First-principles data

With HSE06, we obtain for layered perovskite K2ZnF4 a calculated band gap of 6.7 eV.
With r²SCAN, we obtain for Sr2PCl (space group I41/amd, No. 141) an energy of formation of -2.0 eV/atom.
With r2SCAN+U+rVV10, we obtain for Mn(HCO3)2 (space group Pbca) a calculated band gap of 4.5 eV.
With PBE, we obtain for Ti2Ta3SiC4 (space group P63/mmc, No. 194) a volume of 12 Å³/atom.